Simulation summary

[r2SCAN+SOC] stannite-type Cu₂HgGeS₄, (100) surface plane, slab thickness = 10.9 Å (remark: doubtful: it includes the strain energy of another functional's geometry): γ_surf = 0.73 J/m²